Calculated properties

Task: estimate the HSE06 hybrid DFT result for a regular Si-N bond near the interface of Si3N4 on Si(001) (0.5 Å into the Si from interface 1, total charge 0, reaction: among the atoms of Si-N + HF, a step that breaks F-H and forms Si-F and N-H) (remark: one path at one site in one model; not checked against measurements).
Answer: energy change from the isolated neutral site and gaseous HF to the initial state 0.19 eV and energy of the final state with respect to the neutral site plus free HF 0.07 eV

Task: estimate the r2SCAN+rVV10 result for a normal Al-O bond near the interface of a-Al2O3 on a WSe2 monolayer (1.8 Å into the amorphous Al2O3 from interface 1, total charge 0, reaction: among the atoms of Al-O + HF, a step that breaks Al-O and O-H and forms Al-F and O-H) (remark: one path at one site in one model; may include a change elsewhere in the stack; not checked against measurements).
Answer: energy change from the isolated neutral site and gaseous HF to the initial state -1.49 eV and energy of the final state with respect to the neutral site plus free HF -0.92 eV